crystal  system  functional  remark  core-level C 1s binding-energy shift (relative to C bonded to H and 2 C in gaseous aniline, 1.39 and 1.39 Å from its heavy neighbours) [eV]  initial-state part of the C 1s shift (relative to C bonded to H and 2 C in gaseous aniline, 1.39 and 1.39 Å from its heavy neighbours) [eV]  final-state (screening) part of the C 1s shift (relative to C bonded to H and 2 C in gaseous aniline, 1.39 and 1.39 Å from its heavy neighbours) [eV]
OH-terminated amorphous SiO₂ (4.1 OH nm⁻²)  C atom (in a molecule with no bond to the surface; bonded to H and 2 C; one of 5 alike) of intact adsorbed aniline, surface coverage 0.69 nm⁻²  r²SCAN ΔSCF on r²SCAN+rVV10 geometries  not checked against measurements; one small patch, and a learned potential made the glass; the surface is metastable, as it has a lower form  -0.10  0.66  -0.76